ZrPd₂In [P4/mmm, tetragonal] / DFT-HSE06 / theoretical band-gap energy 0.0 eV [experiment: ZrPd2In (Heusler, Fm-3m): band gap = 0 eV (a metal, no gap)]
Al₆PAs₅ [Cm, monoclinic], neutral antisite aluminum on the arsenic sublattice (Al_As) (site 2 of 3), relative to the pure elements, supercell of 36 atoms / PET-OMat-S+D3(BJ) (machine-learned potential) / formation energy 3.7 eV
BaGaGeH (112̄0) [P3m1, trigonal], t_film = 8.6 Å / DFT-HSE06 / surface energy 0.7 J/m^2
KFeFCl₂ [P4/mmm, tetragonal], fluorine-site sulfur (S_F), 1 of 6 replaced / DFT-r2SCAN / substitution energy 4.0 eV
Hf2Zr2Ta3NbSn4 [C2] / DFT-PBEsol (remark: doubtful: the cell and its end members may not have kept one structure) / formation energy referenced to the I4mm phases of HfZrNb₂Sn₂ and HfZrTa₂Sn₂ 0.151 meV/atom
TaWN [P4/nmm, tetragonal] / HSE12s / theoretical band-gap energy 0.0 eV
CuO2Br, (11-20) film, about 9 Å thick (on the ordered crystal's own axes), with Ag for the outermost Cu / rVV10 / E_vac − EF 5.6 eV
Zr2CuAs4 [P-4m2], neutral Zr-on-Cu antisite, 28-atom cell / r2SCAN+rVV10+SOC / DOS within ~0.4 eV of EF 0.299 states/eV per atom
ScCuGe [P-62m], In substituting for Ge (next to 6 Cu and 3 Sc), 16.7% In / vdW-DF3-opt2 / DOS within ~0.4 eV of EF 0.336 states/eV per atom
LaZn₂Al₂ [I4/mmm, tetragonal] / MVS / DOS within ~0.4 eV of EF 0.273 states/eV per atom
CuPtF₆ (101̄0) [R3̄, rhombohedral], t_film = 5.8 Å / DFT-r2SCAN / ionisation energy 8.9 eV
ordered In₀.₅Al₀.₅N (010) [Pna2₁, orthorhombic], t_film = 6.6 Å / DFT-HSE06 / surface energy 1.9 J/m^2
CsSrBiBr₆ (112̄0) [P312, trigonal], t_film = 7.6 Å / DFT-r2SCAN / surface energy 0.1 J/m^2
AuCu2In [I-4m2], neutral In vacancy, 36-atom cell, from the pure elements / optPBE-vdW (remark: doubtful: it includes the strain energy of another functional's geometry) / formation energy 0.4 eV
In₆NPAs₄ [Pm, monoclinic], neutral arsenic vacancy (V_As) (site 2 of 4), relative to the pure elements, supercell of 24 atoms / DFT (LDA) (remark: doubtful: it includes the strain energy of another functional's geometry) / formation energy 2.2 eV
Pd₂NiAu₃Sn₆ (110) [C2/m, monoclinic], t_film = 8.1 Å / WC / E_vac − EF 4.3 eV